We ran r2SCANh on InBN2 in P3m1 and found that its calculated minimum direct band gap is 1.711 eV.